Computed values

Calculations on LaCuS₂ [P2₁/c] with r2SCAN shifted to the HSE06 gap yield a refractive index at 589 nm (nearly perpendicular to the bc plane) of 2.95, a refractive index at 589 nm (along b) of 3.09 and a refractive index at 589 nm (at 3° from c) of 3.16.
Calculations on NaZnAsO₄ [P6₃] with r2SCAN shifted to the HSE06 gap yield a refractive index at 589 nm (across c) of 1.69 and a refractive index at 589 nm (along c) of 1.66.